First-principles data

We ran B3LYP-D4/C-PCM on solution-phase (water) cleavage of Si-H in cluster Si(GeH3)3-H representing SiGe, by HF accompanied by H3O⁺ (3 extra explicit H2O, [preassociated etchant] = 1 M, direct route, no adduct) (remark: this method missed its lab check) and found that its Gibbs energy rise at 25 °C (between the two points that set ωB97M-V's barrier) is 123.5 kJ/mol.